r²SCAN+rVV10 predicts that amorphous Al74Si18Ba8 oxynitride with 34% N (remark: a learned potential made the glass; this method failed its lab check; its conductivities tend to be low) has an Allen-Feldman thermal conductivity at 300 K of 1.13 W m⁻¹ K⁻¹ and a thermal diffusivity at 300 K of 0.523 mm²/s. r²SCAN+rVV10 gives Sb47Te24Se29 glass (at.%) (remark: a learned potential made the glass; this method failed its lab check; its conductivities tend to be low) an Allen-Feldman thermal conductivity at 300 K of 0.164 W m⁻¹ K⁻¹ and a thermal diffusivity at 300 K of 0.133 mm²/s. r²SCAN+rVV10 gives Al2O3–ZrO2–TiO2 glass (60 mol% Al2O3, 32 mol% ZrO2, 8 mol% TiO2) (remark: a learned potential made the glass; this method failed its lab check; its conductivities tend to be low) an Allen-Feldman thermal conductivity at 300 K of 1.25 W m⁻¹ K⁻¹ and a thermal diffusivity at 300 K of 0.506 mm²/s. r²SCAN+rVV10 gives Ge6As10Te76Se8 glass (at.%) (remark: a learned potential made the glass; this method failed its lab check; its conductivities tend to be low) an Allen-Feldman thermal conductivity at 300 K of 0.137 W m⁻¹ K⁻¹ and a thermal diffusivity at 300 K of 0.119 mm²/s. r²SCAN+rVV10 gives SiO2–Al2O3–TiO2–P2O5 glass (45.6 mol% SiO2, 22.2 mol% Al2O3, 27.8 mol% TiO2, 4.4 mol% P2O5) (remark: a learned potential made the glass; this method failed its lab check; its conductivities tend to be low) an Allen-Feldman thermal conductivity at 300 K of 0.946 W m⁻¹ K⁻¹ and a thermal diffusivity at 300 K of 0.465 mm²/s. r²SCAN+rVV10 gives amorphous Hf73Ba27 oxynitride with 49% N (remark: a learned potential made the glass; this method failed its lab check; its conductivities tend to be low) an Allen-Feldman thermal conductivity at 300 K of 0.597 W m⁻¹ K⁻¹ and a thermal diffusivity at 300 K of 0.291 mm²/s. r²SCAN+rVV10 predicts that C58H42 glass (mass density 1.526 g cm⁻³) (remark: a learned potential made the glass; this method failed its lab check; its conductivities tend to be low) has an Allen-Feldman thermal conductivity at 300 K of 0.778 W m⁻¹ K⁻¹ and a thermal diffusivity at 300 K of 0.479 mm²/s. r²SCAN+rVV10 gives H19Si81 glass (mass density 2.246 g cm⁻³) (remark: a learned potential made the glass; this method failed its lab check; its conductivities tend to be low) an Allen-Feldman thermal conductivity at 300 K of 0.617 W m⁻¹ K⁻¹ and a thermal diffusivity at 300 K of 0.352 mm²/s. r²SCAN+rVV10 gives HfO2-ZrO2 glass (molar ratio 78:22) (remark: a learned potential made the glass; this method failed its lab check; its conductivities tend to be low) an Allen-Feldman thermal conductivity at 300 K of 0.876 W m⁻¹ K⁻¹ and a thermal diffusivity at 300 K of 0.343 mm²/s. r²SCAN+rVV10 gives In18As20Se62 glass (at.%) (remark: a learned potential made the glass; this method failed its lab check; its conductivities tend to be low) an Allen-Feldman thermal conductivity at 300 K of 0.174 W m⁻¹ K⁻¹ and a thermal diffusivity at 300 K of 0.125 mm²/s. r²SCAN+rVV10 predicts that Ta2O5–ZrO2 glass (58.7 mol% Ta2O5, 41.3 mol% ZrO2) (remark: a learned potential made the glass; this method failed its lab check; its conductivities tend to be low) has an Allen-Feldman thermal conductivity at 300 K of 0.766 W m⁻¹ K⁻¹ and a thermal diffusivity at 300 K of 0.330 mm²/s. r²SCAN+rVV10 gives In2O3-ZnO glass (molar ratio 68.1:31.9) (remark: a learned potential made the glass; this method failed its lab check; its conductivities tend to be low) an Allen-Feldman thermal conductivity at 300 K of 0.820 W m⁻¹ K⁻¹ and a thermal diffusivity at 300 K of 0.323 mm²/s. r²SCAN+rVV10 gives HfO2–ZrO2–TiO2 glass (47 mol% HfO2, 40 mol% ZrO2, 13 mol% TiO2) (remark: a learned potential made the glass; this method failed its lab check; its conductivities tend to be low) an Allen-Feldman thermal conductivity at 300 K of 0.952 W m⁻¹ K⁻¹ and a thermal diffusivity at 300 K of 0.360 mm²/s. r²SCAN+rVV10 gives Ta2O5–PbO–ZrO2 glass (37 mol% Ta2O5, 34.2 mol% PbO, 28.8 mol% ZrO2) (remark: a learned potential made the glass; this method failed its lab check; its conductivities tend to be low) an Allen-Feldman thermal conductivity at 300 K of 0.601 W m⁻¹ K⁻¹ and a thermal diffusivity at 300 K of 0.279 mm²/s. r²SCAN+rVV10 gives Nb2O5–TiO2–Ga2O3 glass (45.7 mol% Nb2O5, 42.5 mol% TiO2, 11.8 mol% Ga2O3) (remark: a learned potential made the glass; this method failed its lab check; its conductivities tend to be low) an Allen-Feldman thermal conductivity at 300 K of 0.842 W m⁻¹ K⁻¹ and a thermal diffusivity at 300 K of 0.370 mm²/s. r²SCAN+rVV10 gives In2O3–MgO–Al2O3 glass (43.8 mol% In2O3, 46.2 mol% MgO, 10 mol% Al2O3) (remark: a learned potential made the glass; this method failed its lab check; its conductivities tend to be low) an Allen-Feldman thermal conductivity at 300 K of 0.810 W m⁻¹ K⁻¹ and a thermal diffusivity at 300 K of 0.322 mm²/s. r²SCAN+rVV10 predicts that TiO2–La2O3 glass (86.4 mol% TiO2, 13.6 mol% La2O3) (remark: a learned potential made the glass; this method failed its lab check; its conductivities tend to be low) has an Allen-Feldman thermal conductivity at 300 K of 0.952 W m⁻¹ K⁻¹ and a thermal diffusivity at 300 K of 0.384 mm²/s. r²SCAN+rVV10 predicts that Ge28Si10As10Se52 glass (at.%) (remark: a learned potential made the glass; this method failed its lab check; its conductivities tend to be low) has an Allen-Feldman thermal conductivity at 300 K of 0.160 W m⁻¹ K⁻¹ and a thermal diffusivity at 300 K of 0.116 mm²/s. r²SCAN+rVV10 predicts that SnO2–ZnO–Ga2O3 glass (68.4 mol% SnO2, 26.3 mol% ZnO, 5.3 mol% Ga2O3) (remark: a learned potential made the glass; this method failed its lab check; its conductivities tend to be low) has an Allen-Feldman thermal conductivity at 300 K of 0.825 W m⁻¹ K⁻¹ and a thermal diffusivity at 300 K of 0.325 mm²/s. r²SCAN+rVV10 predicts that an amorphous solid of 37.5% Li, 12.5% P, 50.0% S by atoms (remark: a learned potential made the glass; this method failed its lab check; its conductivities tend to be low) has an Allen-Feldman thermal conductivity at 300 K of 0.414 W m⁻¹ K⁻¹ and a thermal diffusivity at 300 K of 0.226 mm²/s. r²SCAN+rVV10 predicts that H9Si91 glass (mass density 2.272 g cm⁻³) (remark: a learned potential made the glass; this method failed its lab check; its conductivities tend to be low) has an Allen-Feldman thermal conductivity at 300 K of 0.730 W m⁻¹ K⁻¹ and a thermal diffusivity at 300 K of 0.428 mm²/s. r²SCAN+rVV10 gives SiO2–P2O5 glass (92.5 mol% SiO2, 7.5 mol% P2O5) (remark: a learned potential made the glass; the cells have voids; this method failed its lab check; its conductivities tend to be low) an Allen-Feldman thermal conductivity at 300 K of 0.852 W m⁻¹ K⁻¹ and a thermal diffusivity at 300 K of 0.528 mm²/s. r²SCAN+rVV10 gives Sb5Te47S48 glass (at.%) (remark: a learned potential made the glass; this method failed its lab check; its conductivities tend to be low) an Allen-Feldman thermal conductivity at 300 K of 0.147 W m⁻¹ K⁻¹ and a thermal diffusivity at 300 K of 0.116 mm²/s. r²SCAN+rVV10 gives Al2O3–SiO2–Y2O3 glass (32.1 mol% Al2O3, 50.7 mol% SiO2, 17.2 mol% Y2O3) (remark: a learned potential made the glass; this method failed its lab check; its conductivities tend to be low) an Allen-Feldman thermal conductivity at 300 K of 0.937 W m⁻¹ K⁻¹ and a thermal diffusivity at 300 K of 0.431 mm²/s. r²SCAN+rVV10 gives La2O3–Y2O3–BaO glass (67 mol% La2O3, 16.5 mol% Y2O3, 16.5 mol% BaO) (remark: a learned potential made the glass; this method failed its lab check; its conductivities tend to be low) an Allen-Feldman thermal conductivity at 300 K of 0.699 W m⁻¹ K⁻¹ and a thermal diffusivity at 300 K of 0.343 mm²/s. r²SCAN+rVV10 predicts that SiO2–SrO–Al2O3 glass (42.5 mol% SiO2, 42.5 mol% SrO, 14.9 mol% Al2O3) (remark: a learned potential made the glass; this method failed its lab check; its conductivities tend to be low) has an Allen-Feldman thermal conductivity at 300 K of 0.658 W m⁻¹ K⁻¹ and a thermal diffusivity at 300 K of 0.336 mm²/s. r²SCAN+rVV10 predicts that Si0.6Al0.23Ca0.17O0.54N0.78 glass (remark: a learned potential made the glass; this method failed its lab check; its conductivities tend to be low) has an Allen-Feldman thermal conductivity at 300 K of 1.11 W m⁻¹ K⁻¹ and a thermal diffusivity at 300 K of 0.526 mm²/s. r²SCAN+rVV10 predicts that ZnO–GeO2–HfO2–SnO2 glass (49 mol% ZnO, 22 mol% GeO2, 17 mol% HfO2, 12 mol% SnO2) (remark: a learned potential made the glass; this method failed its lab check; its conductivities tend to be low) has an Allen-Feldman thermal conductivity at 300 K of 0.756 W m⁻¹ K⁻¹ and a thermal diffusivity at 300 K of 0.291 mm²/s. r²SCAN+rVV10 gives Te79Se21 glass (at.%) (remark: a learned potential made the glass; this method failed its lab check; its conductivities tend to be low) an Allen-Feldman thermal conductivity at 300 K of 0.149 W m⁻¹ K⁻¹ and a thermal diffusivity at 300 K of 0.128 mm²/s. r²SCAN+rVV10 predicts that SnO2–ZnO–Ga2O3–ZrO2 glass (50 mol% SnO2, 23.3 mol% ZnO, 11.1 mol% Ga2O3, 15.6 mol% ZrO2) (remark: a learned potential made the glass; this method failed its lab check; its conductivities tend to be low) has an Allen-Feldman thermal conductivity at 300 K of 0.885 W m⁻¹ K⁻¹ and a thermal diffusivity at 300 K of 0.345 mm²/s. r²SCAN+rVV10 gives Ga12Ge24Se64 glass (at.%) (remark: a learned potential made the glass; this method failed its lab check; its conductivities tend to be low) an Allen-Feldman thermal conductivity at 300 K of 0.176 W m⁻¹ K⁻¹ and a thermal diffusivity at 300 K of 0.130 mm²/s. r²SCAN+rVV10 predicts that TiO2–MgO glass (62 mol% TiO2, 38 mol% MgO) (remark: a learned potential made the glass; this method failed its lab check; its conductivities tend to be low) has an Allen-Feldman thermal conductivity at 300 K of 1.30 W m⁻¹ K⁻¹ and a thermal diffusivity at 300 K of 0.479 mm²/s.